DFT results

We ran r2SCAN+D3(BJ)+SOC on a (010)-oriented Cu2HgSiSSe3 surface (Cm, No. 8) (8.0 Å film) (remark: doubtful: it includes the strain energy of another functional's geometry) and found that its γ_surf is 0.61 J/m².
When a (100)-oriented Ga2SbS4 surface (I4/m, No. 87) (14.4 Å film) is calculated with AM05, the average DOS within approximately ±0.2 eV of the Fermi level is 0.654 states/eV per atom.